{"compound": "2H-WS2", "space_group": "P63/mmc", "system": "C on S's site next to a vacancy of S, 2H polytype, at the measured lattice, charge -1, Cs but nearly C3v symmetry", "method": "HSE06", "average C–W bond length over 3 bonds to the defect C [Å]": 1.967}
{"compound": "reaction Hf(MeCp)2N* + H* → Hf(MeCp)N* + MeCpH* on Hf/N-terminated HfN(100)", "system": "MeCpH: 1-methylcyclopentadiene", "method": "r²SCAN+rVV10//rev-vdW-DF2", "remark": "this method puts whole depositions too far uphill; an adsorbate's ring lies on the surface, and has nearly left its metal", "reaction energy for separately adsorbed reactants and products [eV]": 0.83}
{"compound": "the reaction Si2H6* → SiH3SiH2* + H* on Rh(211) precovered with 1.7 hfac per nm²", "system": "1.78 nm² cell, hfac: hexafluoroacetylacetonate", "method": "harmonic transition-state theory on RPBE//rev-vdW-DF2", "remark": "the layer rearranges into a higher form than its reference, and a lower one may exist; an adsorbate has partly split; an adsorbed state may be short-lived; the layer has a lower arrangement that the search missed; the search may have missed a lower arrangement of the layer; the saddle is mainly another motion than the bond's breaking", "log10 of the site-normalized backward rate constant in s⁻¹ at unit coverages, 300 °C": -13.9}
{"compound": "reaction Ru(C2H5)Cp(CO)2* → Ru(cyclo[CCHCHCHCH])(C2H5)(CO)2* + H* on Ru(10-15) precovered with 4.1 C2H5 per nm²", "system": "1.69 nm² cell", "method": "harmonic transition-state theory on optB88-vdW//rev-vdW-DF2", "remark": "the same calculation in rev-vdW-DF2 missed its lab check on clean surfaces' barriers; the barrier may be far too high, as the path may not begin at the reactant's lowest pose; any barrier to entering the layer is left out; may be too fast, as any rise to the separated fragments isn't counted", "log₁₀ of the reaction probability per gas-surface collision at 300 °C, without blocking by the layer": 0.0}
{"compound": "bilayer of SnSSe (Se-Sn-S from the bottom) on GaSe with its upper layer shifted 5/6 of the cell's long diagonal from AbbA AcB stacking", "system": "sites lettered from the bottom, anions in capitals, strained to a common lattice, AbbA BaC is at 1/3", "method": "r²SCAN+rVV10", "remark": "not checked against measurements", "stacking energy relative to AbbA BaC [meV per unit cell]": 44.02, "d_int (distance between the layers' facing atomic planes) [Å]": 3.629, "electrostatic potential offset between vacuum plateaus (top minus bottom) [mV]": -336.6}
{"compound": "a-InZnO (In:Zn = 1:2)", "system": "Zn atom (bonded to 4 O; 3.51 Å from the defect) at an O vacancy (charge +2; the missing O was bonded to 1 In and 3 Zn; nearest metals Zn at 2.5 Å, In at 2.8 Å, Zn at 2.9 Å, Zn at 3.0 Å and Zn at 3.1 Å)", "method": "LAK on r²SCAN geometries", "remark": "such values missed their lab check; a learned potential made the glass", "⁶⁷Zn quadrupolar coupling constant C_Q [MHz]": 10.9}
{"compound": "2H-AlN", "system": "nearest-neighbor Ge_Al–V_N pair, net spin 1 μB at charge -1 and 0 μB at charge -2, in a metastable form at charge -1", "method": "HSE06", "remark": "one charge is never the lowest (negative U)", "offset ΔQ of the potential energy curve minima for charge states -1 and -2 [amu^½ Å]": 2.95, "maximum displacement of any atom between the q = -1 and q = -2 geometries [Å]": 0.28}
{"compound": "H at the Σ5 (210)[001] symmetric tilt grain boundary in fcc Al", "system": "interstitial, 5.61 solute atoms per nm²", "method": "r²SCAN + Landauer transport", "remark": "this method missed its lab check on pure metals' clean boundaries; the solute changed the boundary's structure; may not be converged", "Δγ_GB (specific resistance change from the clean GB) [fΩ m²]": 0.138, "RA [fΩ m²]": 0.574, "mean probability of electron backscattering at the interface [%]": 44.8, "Landauer conductance per unit area [×10¹⁵ S/m²]": 0.7797}
{"compound": "θ-Al₂O₃", "system": "nearest-neighbor F_O–Hf_Al pair, charge -1, spin 1/2, on the O site with 3 Al at a mean 1.83 Å and the Al site with 6 O at a mean 1.93 Å, about C1 symmetry, nucleus: O with 3 Al at 1.79 to 2.03 Å and 1 Hf at 2.19 Å, 2.19 Å from the atom with the most spin", "method": "HSE06", "¹⁷O isotropic hyperfine coupling constant [MHz]": -16.4, "A_dip(¹⁷O) (A∥ = A_iso + 2A_dip) [MHz]": -6.77, "quadrupolar coupling constant χ of oxygen-17 [MHz]": 1.98, "electric field gradient asymmetry parameter": 0.74, "integrated spin magnetization in the atom's Voronoi volume [electrons]": 0.057, "local s-channel spin population (PAW-sphere projection) [electrons]": 0.002}
{"compound": "cubic GaP", "system": "V_P center, net spin 0 μB at charge -1 and 1 μB at charge -2", "method": "HSE06", "remark": "one charge is never the lowest (negative U); such barriers missed their lab check, and real ones can be far lower", "classical electron-capture energy barrier from the crossing of the configuration-coordinate curves, initial charge -1 [eV]": 0.01, "nonradiative electron capture barrier in the Marcus approximation, charge state -1 before capture [eV]": 0.01}
{"compound": "aqueous equilibrium [Sc(H2O)7]³⁺ + Br⁻ ⇌ [ScBr(H2O)5]²⁺ + 2 H2O", "method": "LC-ωPBE-D3(BJ)/SMD//B3LYP-D4 with no outer waters", "remark": "the same calculation in ωB97M-V/SMD missed its lab check; the method's mean absolute error on like measurements is 10.4 log units", "base-10 logarithm of the binding constant K at 25 °C": 7.4}
{"compound": "polar orthorhombic HfO₂ (space group 29) with cation-site In at 6.25% and compensating O vacancies on 1.56% of the O sublattice", "system": "clamped to the polar phase's (001) plane at +2% biaxial strain, in its own lowest orientation, one quasi-random Hf30In2O63 cell", "method": "r²SCAN+rVV10", "mean Bader charge on In atoms [e]": 2.00, "mean Bader charge on Hf atoms [e]": 2.73, "mean Bader charge on O atoms [e]": -1.36}
{"compound": "tantalum nitride TaN", "space_group": "P6̄m2", "system": "unsupported Ø 1.56 nm nanowire with [21̄1̄0] axial orientation, made, 52 atoms per repeat, as Ta26N26, 300 K, current along the wire, by projection on atomic spheres", "method": "r²SCAN", "remark": "magnetic here, unlike the bulk, perhaps spuriously; another spin state competes", "ballistic conductance projected onto the under-coordinated atoms, normalised to the total [%]": 70.0}
{"compound": "amorphous InGaZnO4 of low density (5.24 g/cm³)", "system": "hydroxyl's O at interstitial H (charge +1)", "method": "r²SCAN with a full core hole", "remark": "such values missed their lab check; a learned potential made the glass; some sites aren't minima in HSE06; some sites include a lasting rearrangement of the glass", "highest value over 36 sites of the oxygen K-edge X-ray absorption onset shift, referenced to the same atom without the defect [eV]": 2.70, "SD (1σ) of the shift in O K-edge XANES onset energy over 36 sites [eV]": 0.31, "shift in the O K-edge absorption threshold from that of the same atom with no defect, average of the 5 sites with bonds to 1 gallium and 1 zinc atoms [eV]": 1.65, "edge-onset shift of the O K-edge X-ray absorption, same atom with versus without the defect, mean over 4 sites bonded to 2 In [eV]": 1.85, "shift in the O K-edge absorption threshold from that of the same atom with no defect, average of the 6 sites with bonds to 2 indium and 1 zinc atoms [eV]": 2.08, "shift in the O K-edge absorption threshold from that of the same atom with no defect, average of the 5 sites with bonds to 1 indium and 1 gallium atoms [eV]": 2.08}
{"compound": "TiSi2", "space_group": "Fddd", "system": "free-standing 1.07 nm thick (001) film, with a the shortest axis and c the longest, 5 atomic layers, with 5.1 Cl atoms/nm² adsorbed in an ordered layer on the top face, 300 K, current along [1-10]", "method": "RPBE on rescaled r²SCAN geometries", "remark": "not checked against measurements; for the clean film: functionals differ widely on its moments", "G_bal/G_bal,clean along the same crystal direction": 0.951}
{"compound": "amorphous InGaZnO_x (In/Ga/Zn molar ratio 10/1/1)", "system": "O atom (bonded to 3 In and 1 Zn; 3.96 Å from the defect) at an O vacancy (charge +2; the missing O was bonded to 4 In; nearest metals In at 2.1 Å, In at 2.2 Å, In at 2.5 Å, In at 2.7 Å and In at 3.0 Å)", "method": "LAK on r²SCAN geometries", "remark": "such values missed their lab check; a learned potential made the glass; includes a lasting rearrangement of the glass", "¹⁷O NMR quadrupolar coupling parameter C_Q [MHz]": -2.43}